DFT results

| compound | system | method | WBI(Ge–O_ligand) | smallest WBI between Ge and a coordinated water molecule | greatest Ge–Ow Wiberg index among the water ligands |
|---|---|---|---|---|---|
| aqueous [Ge(H3SiO4)(H2O)3]⁺ | seesaw, singlet, ligand bound by 1 O, protonated at O ×3; ligand, in any protonation state: silicate | ωB97M-V/SMD//B3LYP-D4 with no outer waters | 0.76 | 0.15 | 0.44 |